rhombohedral NiAl [R-3m], (11-20) slab, 8.2 Å slab | DFT-PBE | γ_surf 1.68 J m⁻²
monoclinic Fe3Ni2 [C2/m], (100) slab, 17.4 Å slab | DFT-PBEsol (remark: doubtful: it includes the strain energy of another functional's geometry) | γ_surf 2.77 J m⁻²